PbS (Pm-3m), at 1.5 GPa; GGA-PBEsol (remark: doubtful); DOS within ~0.2 eV of E$_{F}$ 0.352 states/eV per atom
ordered CaAuAs$_{0.5}$Sb$_{0.5}$ (P3m1), +1% (0001) biaxial strain; DFT-LDA; DOS within ~0.2 eV of E$_{F}$ 0.101 states/eV per atom
LaMn$_{2}$GeSi (I4mm), (001) in-plane biaxial strain of +1.5%, no out-of-plane cell relaxation; MS-PBEl; DOS within ~0.2 eV of E$_{F}$ 0.725 states/eV per atom; spin polarization ratio near the Fermi energy -32.29 %; largest local spin magnetic moment μ$_{spin}$ 3.524 μB
SrAuGe$_{2}$ (Cmcm), +2% (001) biaxial strain; GGA-PBEsol; DOS within ~0.2 eV of E$_{F}$ 0.360 states/eV per atom; strain energy 3.018 meV atom⁻¹; mean in-plane normal stress in the tension-positive convention 1.103 GPa
Tm3PbC (Pm-3m); DFT-LDA; DOS within ~0.2 eV of E$_{F}$ 3.918 states/eV per atom; spin polarization ratio near the Fermi energy -96.89 %; largest local spin magnetic moment μ$_{spin}$ 1.540 μB
ZnSc$_{2}$CSn (P4/mmm); BEEF-vdW; DOS within ~0.2 eV of E$_{F}$ 0.208 states/eV per atom; G$_{Hill}$ 68.49 GPa; Young's modulus E in the Hill approximation 166.0 GPa; c$_{11}$ 196.1 GPa; c$_{12}$ 34.04 GPa; c$_{13}$ 60.05 GPa
MgV4Co5 (P4/mmm); r²SCAN; DOS within ~0.2 eV of E$_{F}$ 0.489 states/eV per atom; spin polarization ratio near the Fermi energy 76.44 %; largest local spin magnetic moment μ$_{spin}$ 1.511 μB
Y$_{3}$PtCd$_{2}$ (P$\bar{3}$m1); rev-vdW-DF2; DOS within ~0.2 eV of E$_{F}$ 0.633 states/eV per atom